First-principles data

Task: estimate the ωB97X-D3(BJ) result for gaseous IrOBr3⁻ (doublet, anion of: tribromooxoiridium).
Answer: maximum Br-Ir-O angle 139 degrees

Task: estimate the binary-encounter-Bethe (BEB) theory on Hartree-Fock orbitals with an ωB97M-V threshold result for gaseous WO2S (name: dioxosulfidotungsten) (remark: not checked against measurements; Hartree-Fock's electronic state may differ from DFT's).
Answer: electron-impact total ionization cross section (TICS) at 10 eV 0.0205 Å², electron-impact total ionization cross section (TICS) at 12 eV 0.463 Å², electron-impact total ionization cross section (TICS) at 15 eV 1.55 Å², electron-impact total ionization cross section (TICS) at 20 eV 3.84 Å², electron-impact total ionization cross section (TICS) at 30 eV 6.96 Å² and electron-impact total ionization cross section (TICS) at 50 eV 9.52 Å²

Task: estimate the DFT-HSE06 result for a Si dangling bond (backed by three O) with added Cl near the interface of SiO2 on Si(001) (3.1 Å into the amorphous SiO2 from interface 1) (remark: one site in one model; the site was built around H, so may be tight; a lower structure may be missing; not checked against measurements).
Answer: passivation reaction energy ΔEr (products minus reactants, Cl2 molecules as the atom reservoir, EF at mid-gap of Si) -3.69 eV and E(products) − E(reactants) for passivation by HCl yielding 1/2 H2, with εF at silicon midgap -2.71 eV

Task: estimate the r2SCAN+rVV10 on rev-vdW-DF2 geometries result for an ordered monolayer of the thiol C12H10S (R-SH → RS* + H*, R = biphenyl-4-yl, H* on a surface anion) on clean Cu2O(111) surface (3.23 molecules per nm², 1 per cell) (remark: not checked against measurements; a non-stoichiometric surface may be more stable; includes a rearrangement of the surface).
Answer: grafting energy per molecule from the vapour onto the ungrafted surface (favourable when negative) -2.78 eV

Q: What does transition-state theory on rev-vdW-DF2//r2SCAN+rVV10 give for MoO2Cl2 adsorbed on a full inhibitor layer of pivalic acid (bound by tBuCOOH → C5H9O2* + ½ H2; 3.9 per nm²) on bare TiN(100) (1.78 nm² cell, gas at 10 Pa) (remark: not checked against measurements; the adsorbed precursor is ionized, so this holds only at about one per cell; the reference layer relaxed to a lower form; with estimated vibrations)?
A: The common logarithm of the fraction of sites occupied by the intact molecule at equilibrium at 400 °C, disregarding reactions is -9.4.

Task: estimate the transition-state theory on CCSD(T)//PBE0-D3(BJ) result for the gas-phase reaction AlBr3 + H2O → AlBr2(OH) + HBr (remark: not checked against measurements; the saddle lies below the separated products; the reactants first form a complex; the barrier from the reactants' complex may be much higher).
Answer: log10(k′/s⁻¹), with k′ the pseudo-first-order rate constant at 100 Pa co-reactant and 200 °C 4.6, log10(k′/s⁻¹), with k′ the pseudo-first-order rate constant at 100 Pa co-reactant and 300 °C 4.5 and log10(k′/s⁻¹), with k′ the pseudo-first-order rate constant at 100 Pa co-reactant and 400 °C 4.4

Q: What does r2SCAN on PBEsol geometries give for randomly placed Zr atoms on Si sites in ZrSi2 (Cmcm) (5.9 per 100 lattice sites, or 9% of the Si sites) (remark: the lattice partly rebuilt itself on relaxing)?
A: The electronic density of states at the Fermi energy, N(EF) is 0.30 states/(eV atom).

Task: estimate the r2SCAN with HSE06 band edges result for F(i) in orthorhombic Si2CN4 (Aea2) (with chemical potentials relative to the elements of -3.57 eV for F) (remark: a lower state may be missing; the host itself is unstable; the chemical potentials are unsure; not checked against measurements).
Answer: formation energy in the +1 charge state with the Fermi level at the valence band maximum 3.26 eV, formation energy in the -1 charge state with the Fermi level at the valence band maximum 4.20 eV and formation energy (EF = Eg/2) 1.32 eV

Q: What does r2SCAN-D4/SMD//B3LYP-D4 with no outer waters and a literature proton hydration energy give for the aqueous half-reaction [MoCl3(OH)(H2O)2] + e⁻ ⇌ [MoCl3(OH)(H2O)2]⁻ (remark: the same calculation in ωB97M-V/SMD missed its lab check; the method's mean absolute error on like measurements is 0.26 V)?
A: The standard reduction potential vs. SHE is -0.22 V.

Q: What does RPBE//rev-vdW-DF2 give for the surface dissociation step CH3CH2CHC* + * → CH3CHCHC* + H* on Al/Sc-terminated Al3Sc(111) (remark: not checked against measurements)?
A: The reaction energy E_rxn, non-interacting separate adsorbates is 0.42 eV.

Q: What does harmonic transition-state theory on rev-vdW-DF2 give for hydrogen abstraction from HCOOH* by acac*, yielding HCOO* and Hacac*, on Mo(321) (Hacac: acetylacetone (enol), acac: acetylacetonate) (remark: this method missed its lab check on barriers; the barrier may be too low, as DFT didn't follow the whole path)?
A: The log₁₀(k1/s⁻¹), forward step, per site with θ = 1 for each adsorbed reactant, T = 200 °C is 2.7, the log₁₀(k1/s⁻¹), forward step, per site with θ = 1 for each adsorbed reactant, T = 300 °C is 4.2, the log₁₀(k1/s⁻¹), forward step, per site with θ = 1 for each adsorbed reactant, T = 400 °C is 5.3 and the log10 of the reverse rate constant in s⁻¹ at 300 °C, per site at unit coverages is 2.7.

Q: What does PBEsol ΔSCF on r2SCAN+rVV10 geometries give for a surface Ru atom (bonded to 9 Ru, and to 2 O of the adsorbate; 1.3 Å below the adsorbate-free surface's top heavy atom) beside intact adsorbed RuO4 on Ru(0001), with a quarter layer of O in hcp hollows (2×2) (coverage 0.99 per nm²) (remark: its lab check passed, but had no case like this; partly dissociated, with a bond stretched by over 18%; at best metastable, as a reacted form is lower)?
A: The Ru 3d5/2 core-level binding energy relative to EF (calibrated against one experimental peak) is 279.88 eV and the Ru 3d5/2 BE shift from the substrate signal is -0.11 eV.

Task: estimate the DFT-r2SCAN result for C on O's site in a stack of amorphous SiO2 between W(110) electrodes with 1.8 more O per nm² (1.2 Å from the electrode's outer plane at interface 1, at a site bonded to 1 Si + 2 W, 8.8×10¹³ per cm²) (remark: one site in one model).
Answer: Bader electron transfer from the defect to the electrode -0.48, length of the shortest bond formed by the C atom, with Si 1.85 Å and carbon Bader charge -1.89 e

Q: What does scalar-relativistic r2SCAN give for an isolated neutral Sc–Rb atom pair (lowest electronic state found)?
A: The E(next) − E(lowest) for the electron configurations found at R = 0.25 Å is 0.05 eV, the E(next) − E(lowest) for the electron configurations found at R = 0.3 Å is 0.06 eV, the E(next) − E(lowest) for the electron configurations found at R = 0.35 Å is 0.34 eV, the E(next) − E(lowest) for the electron configurations found at R = 0.6 Å is 0.66 eV, the E(next) − E(lowest) for the electron configurations found at R = 0.7 Å is 0.09 eV and the E(next) − E(lowest) for the electron configurations found at R = 0.8 Å is 0.55 eV.

Q: What does optB86b-vdW on r2SCAN geometries give for palladium diffusion via vacancies in tetragonal CuAl2 (I4/mcm) (on Al's site, paired with a vacancy of Al) (remark: not checked against measurements)?
A: The solute–vacancy binding enthalpy at 0 K (positive when the pair is bound) is 0.14 eV.

Task: estimate the DFT-PBEsol result for the hexagonal 4H polymorph of LaGaO3 (stress-free) (remark: not checked against measurements; the 4H hexagonal cell's phonons weren't tested).
Answer: total energy referenced to the perovskite polymorph 406.1 meV per formula unit

Task: estimate the HSE06 ΔSCF on r2SCAN+rVV10 geometries result for a surface O atom (bonded to Si, and to Si of the adsorbate; 0.1 Å above the adsorbate-free surface's top heavy atom) beside the adsorbed product of the step O-SiMe2(NMe2)* + H2O → O-SiMe(NMe2)(OH)* + CH4 (earlier: SiMe2(NMe2)2 binds at O-H and loses NMe2 as HNMe2) on α-cristobalite SiO2(101) with 4.9 single silanols per nm² (coverage 0.61 per nm²) (remark: its lab check passed, but had no case like this; the product may have lower forms).
Answer: O 1s binding energy (referenced to the vacuum level of the adsorbate-free surface, calibrated to one measured line) 537.75 eV and O 1s BE shift from the substrate signal -0.21 eV

Q: What does harmonic transition-state theory on optB88-vdW//rev-vdW-DF2 give for SiCl3CH3* → SiCl2CH3* + Cl* on the Si-terminated C54-TiSi2(111) surface (remark: the same calculation in rev-vdW-DF2 missed its lab check on barriers)?
A: The log10 kf(200 °C) in s⁻¹ is 4.1, the log10 kf(300 °C) in s⁻¹ is 5.5, the log10 kf(400 °C) in s⁻¹ is 6.5, the log10 of the reverse rate constant in s⁻¹ at 300 °C, per site at unit coverages is 2.5 and the log10 of the reactive sticking probability at 300 °C is -6.6.

Task: estimate the HSE06 on r2SCAN+rVV10 geometries result for the 180° domain boundary on (10-10) in wurtzite Ga0.870B0.130N (the zigzag inversion boundary IDB*, one random arrangement of 216 sites) (remark: not checked against measurements).
Answer: domain wall formation energy (DWE) 296 mJ/m² and mean Eb for domain wall motion by one step, wall kept flat 617 mJ/m²

Q: What does r2SCAN with HSE06 band edges give for Fe(i) in monoclinic ScAl7N8 (Cm) (an ordered alloy) (remark: a lower state may be missing; less sure for a partly filled d or f shell; the host's gap may be too narrow)?
A: The (+2/+1) level relative to the valence band maximum is 2.65 eV, the (+2/+1) level's depth below the conduction band minimum is 2.70 eV, the (+1/0) level relative to the valence band maximum is 3.94 eV, the (+1/0) level's depth below the conduction band minimum is 1.40 eV, the (0/-1) level relative to the valence band maximum is 4.83 eV and the (0/-1) level's depth below the conduction band minimum is 0.51 eV.

Task: estimate the LC-ωPBE-D3(BJ)/SMD//B3LYP-D4 with no outer waters and a literature proton hydration energy result for the aqueous equilibrium C2H4N3⁺ ⇌ C2H3N3 + H⁺ (ligand, in any protonation state: 1,2,4-triazole) (remark: the same calculation in ωB97M-V/SMD missed its lab check; the method's mean absolute error on like measurements is 3.8 log units).
Answer: acidity constant pK_a at 25 °C 2.1

Task: estimate the DFT (LDA) result for TiO2 (rutile phase, 8-f.u. supercell, 1 Ti replaced with Sn) ((001) film at 0% biaxial strain, space group C2/m) (remark: not checked against measurements).
Answer: strain energy referenced to the fully relaxed, stress-free cell 0.0 meV per formula unit and average in-plane stress (tensile positive) 0.0 GPa

Task: estimate the DFT-r2SCAN result for an O atom (bonded to 1 In and 2 Ga; 3.90 Å from the defect) at an O vacancy (charge +2; the missing O was bonded to 1 In, 2 Ga and 1 Zn; nearest metals In at 2.3 Å, Zn at 2.3 Å, Ga at 2.4 Å, Ga at 2.7 Å and Ga at 2.9 Å) in InGaZnO4 with an amorphous structure (remark: such values missed their lab check; a learned potential made the glass; includes a lasting rearrangement of the glass).
Answer: ¹⁷O quadrupolar coupling constant C_Q 5.55 MHz and EFG asymmetry parameter η 0.02

Task: estimate the HSE06-D3//r2SCAN+rVV10 result for N2O on the wurtzite ZnO(10-10) facet, hydroxylated with 3.0 terminal and 3.0 bridging OH per nm² and carrying 3.0 H2O per nm² (coverage 0.75 per nm², intact) (remark: not checked against measurements).
Answer: electronic adsorption energy ΔE_ads, exothermic negative -0.29 eV

Task: estimate the r2SCAN+rVV10 result for wurtzite-type Al0.75Sc0.25N containing O at 6.25% of anion sites and charge-balancing cation vacancies at 2.08% of cation sites ((0001) film at -3% biaxial strain, one quasi-random Al35Sc12N45O3 cell) (remark: not checked against measurements).
Answer: stiffened longitudinal acoustic velocity along c 10.00 km s⁻¹

Q: What does LDA on PBEsol geometries give for randomly placed Ir atoms on Si sites in IrSi (Pnma) (3.0 per 100 lattice sites, or 6% of the Si sites) (remark: a cell changed shape, which a film might not allow)?
A: The electronic density of states at the Fermi energy, N(EF) is 0.39 states/(eV atom).

Task: estimate the PBEsol on r2SCAN+rVV10 geometries result for Y-doped SrTiO3 perovskite with 1 Y on Ti sites and 1 interstitial hydrogen per 8 f.u. (lowest arrangement found, stress-free, space group P1, pseudocubic axes a ≤ b ≤ c) (remark: not checked against measurements).
Answer: mean H Born charge Z* parallel to a 1.37 e, average Z*bb(H) 0.29 e and mean hydrogen Born dynamical charge along c 0.28 e

Task: estimate the CCSD(T)//ωB97X-D3(BJ) result for the gas-phase dissociation In(allyl)Me2 → In(allyl)Me + CH3 (remark: not checked against measurements).
Answer: bond dissociation energy (BDE) at 0 K 2.66 eV

Task: estimate the r2SCAN-D4/SMD//B3LYP-D4 result for splitting of Si(CH3)(OH)2–OH (a cluster mimicking low-k organosilica) at the Si–O bond by F⁻ in water (3 further explicit waters, etchant at 1 mol/L, associative path) (remark: this method missed its lab check).
Answer: ΔGRC relative to isolated reactants (T = 25 °C) -1.5 kJ/mol, free energy of the Si–F bond-forming transition state TS1 relative to the isolated reactants at 25 °C 56.0 kJ/mol, ΔG of the adduct intermediate with respect to the separate reactants at 25 °C 41.4 kJ/mol, ΔG‡ of the second TS (Si–O scission with H transfer, 25 °C) measured from the separated reactants 74.4 kJ/mol and Gibbs free energy of the product complex relative to the separated reactants at 25 °C 21.2 kJ/mol

Task: estimate the r2SCAN + T-matrix and Boltzmann transport result for Zn(Al) in alpha-Al2O3 (charge -1, no free-carrier scattering, 1e20 defects/cm³) (remark: this method missed its lab check on dopants that give free carriers; the defect's scattering is probably a little low).
Answer: average rate of phonon scattering by defects at 2 THz from bond-stiffness changes alone 0.12 ns⁻¹, average rate of phonon scattering by defects at 3 THz from bond-stiffness changes alone 0.63 ns⁻¹, average rate of phonon scattering by defects at 4 THz from bond-stiffness changes alone 2.3 ns⁻¹, average rate of phonon scattering by defects at 6 THz from bond-stiffness changes alone 31 ns⁻¹, average rate of phonon scattering by defects at 8 THz from bond-stiffness changes alone 66 ns⁻¹ and average rate of phonon scattering by defects at 12 THz from bond-stiffness changes alone 100 ns⁻¹

Task: estimate the CCSD(T)//ωB97X-D3(BJ) result for F⁻ production by DEA to gas-phase OsF3 with OsF2 as the neutral fragment (remark: not checked against measurements).
Answer: 0 K thermochemical threshold energy 0.35 eV

Task: estimate the RPBE on r2SCAN+rVV10 geometries result for single In atom on freestanding pristine monolayer 1T-PtSe2 (remark: not checked against measurements; a trap on the path costs more to leave).
Answer: energy barrier for passing through the monolayer from the landing site 2.11 eV